First-principles data

crystal; symmetry; system; functional; wavenumber of the lowest-lying optical phonon at the Brillouin zone centre (negative if imaginary) [1/cm]
ZrFePd2; I4/mmm; -; SevenNet-l3i5 (machine-learned potential); 107.2
Al2MgGeO6; R-3; -; MACE-MPA-0 (machine-learned potential); 188.8
Tl6OSe2; P-3m1; -; MACE-MPA-0 (machine-learned potential); -27.66
CaMgYTaO6; F-43m; -; SevenNet-l3i5 (machine-learned potential); -287.8
Pd2Cd; C2/m; -; HSE06; 88.77
Pd4Ag2MgZn; P4/mmm; -; HSE06; 84.85
Pd9Co2Mg; I4/mmm; -; EAM (force field); 69.04
K2TlInSb2; Cm; -; PET-MAD-S 1.6 (machine-learned potential); 50.63
dhcp aluminum; P63/mmc; +2.25% (0001) biaxial strain; r2SCAN; 99.46
MgZnSSe; R3m; +2% biaxial strain in the (10-10) plane; PBEsol; 67.88
Cu7Rh; P2/m; -; PET-OMat-S (machine-learned potential); 66.93
3R-copper indium oxide; -; -1.5% [1-100] uniaxial strain, lateral dimensions fixed; LDA; 117.9